Calculated properties

* aqueous oxidation of the Si-H bond of Si(SiH3)(CH3)(OH)-H (a cluster model of silicon with carbon) by peracetic acid, 3 further explicit waters, etchant at 1 mol/L, an alternative to the lowest path found, one-step oxidation: PBE0-D3(BJ)/SMD//B3LYP-D4 (remark: this method missed its lab check) Gibbs free energy barrier at 25 °C (largest rise from the reactants or any preceding minimum) 104.8 kJ mol⁻¹
* fluorine-passivated Si(100)-2×1 surface with one fluorine atom on each dimer atom, etch step CF3(g) → CF3 (on the site's neighbour Si), with none of the surface's bonds parted (the first reaction of CF3• near the Si-Si back bond of (*Si)2(*SiF)SiF), 1.18 nm² cell: transition-state theory on r²SCAN+rVV10 (remark: this method missed its lab check on barriers; another bond may react more easily; semilocal DFT tends to lower or remove radicals' barriers) log10 of the reaction rate per free site in s⁻¹ from the gas phase at 1 Torr and 25 °C -0.4, log10 of the reaction rate per free site in s⁻¹ from the gas phase at 1 Torr and 250 °C 0.3, log10 of the reaction rate per free site in s⁻¹ from the gas phase at 1 Torr and 600 °C 0.9, base-10 logarithm of the first-order rate constant in s⁻¹ for reaction of the adsorbed reactant at 25 °C 6.0, base-10 logarithm of the first-order rate constant in s⁻¹ for reaction of the adsorbed reactant at 250 °C 8.4, base-10 logarithm of the first-order rate constant in s⁻¹ for reaction of the adsorbed reactant at 600 °C 9.6
* zinc-blende GaP, Zr substituting for Ga (Zr_Ga), charge -1, spin 1, about Td symmetry, nucleus: Ga with 4 P at 2.33 to 2.37 Å, 3.91 Å from the atom with the most spin, mean of 12 alike: PBEsol on HSE06 geometries (remark: a mean over unlike nuclei or directions; the isotropic part lacks core polarization) A_iso(⁶⁹Ga) 121 MHz, axial hyperfine coupling constant b of ⁶⁹Ga (with A∥ = a + 2b) 1.42 MHz
* HfO2 on In3GaZn2O8 (both amorphous), O atom (bonded to 3 Hf at 2.00 to 2.22 Å; 2.8 Å from the defect's centre; 1.9 Å into the amorphous HfO2 from the interface) at an O vacancy (charge 0; 0.7 Å into the amorphous In3GaZn2O8 from the interface) in a stack: HSE (remark: one small model of the interface) ground-state intrinsic atomic orbital (IAO) charge on the oxygen atom -0.76 e